Computed values

Task: estimate the v2-sregTM result for Ti3FeTe6 (space group R-3, No. 148).
Answer: density of states within about 0.2 eV of the Fermi level 0.660 states/eV per atom

Q: What does HSE06 give for Hf5Sb4 (space group I4/m, No. 87)?
A: The calculated band gap is 0.00 eV.

Task: estimate the PBEsol result for CaGa4O7 (space group C2/c, No. 15) (+1.5% uniaxial strain along [010], other dimensions held) (remark: doubtful).
Answer: hole mass (harmonic mean over directions) 1.689 m_e

Task: estimate the MACE-MPA-0 (machine-learned potential) result for Y6In3O2 (space group I4/mmm, No. 139).
Answer: bulk modulus 57 GPa

Q: What does LDA give for Sn4HfS4Se6 (space group P3m1, No. 156) (on the lattice of Sn4GeS4Se6)?
A: The hole mass (harmonic mean over directions) is 0.525 m_e.

Task: estimate the rMS-RPBEl result for Mn2Cr3AlS8 (space group R-3m, No. 166) (remark: doubtful: it includes the strain energy of another functional's geometry).
Answer: energy of formation -0.86 eV per atom

Q: What does rVV10 give for Ge8H24N6NiO4 (space group P-1, No. 2) (remark: doubtful)?
A: The mean electron mass is 4.05 electron masses.

Task: estimate the EAM (force field) result for FePt4Pd4 (space group I4/mmm).
Answer: volume 14.4 Å³ per atom

Task: estimate the BEEF-vdW result for Cs2LaRuO6 (space group Fm-3m, No. 225).
Answer: density of states within about 0.2 eV of the Fermi level 0.673 states/eV per atom

Q: What does TM give for 2H-TaS2 (space group P63/mmc, No. 194)?
A: The density of states within about 0.2 eV of the Fermi level is 0.774 states/eV per atom.

Q: What does LDA give for Cd2Al2O5 (space group R3m, No. 160)?
A: The calculated smallest direct gap is 0.512 eV.

Task: estimate the PBEsol result for Pb3Sn3S4Se2 (space group P3m1, No. 156).
Answer: shear modulus (Hill average) 32.09 GPa, Young's modulus (Hill average) 81.33 GPa, elastic constant C11 99.10 GPa, elastic constant C12 30.06 GPa, elastic constant C13 45.61 GPa and elastic constant C33 83.38 GPa

Task: estimate the r2SCAN result for BaSrAl4S8 (space group C222, No. 21) (-1% biaxial strain in the (100) plane).
Answer: volume 24.3 Å³ per atom

Task: estimate the HSE06 result for MgTaAu6 (space group P4/mmm, No. 123).
Answer: elastic constant C33 164.8 GPa, elastic constant C44 49.39 GPa and Poisson's ratio (Hill average) 0.399

Task: estimate the r2SCAN result for Cu3Mo13 (space group Amm2, No. 38) (+1.5% shear strain between [100] and [001]).
Answer: density of states within about 0.4 eV of the Fermi level 0.769 states/eV per atom, energy relative to the unstrained cell 1.080 meV/atom and shear stress 1.539 GPa

Q: What does PBEsol give for Sr2ZrSnO6 (space group Pmm2, No. 25) (remark: doubtful)?
A: The hole mass (harmonic mean over directions) is 1.356 m_e.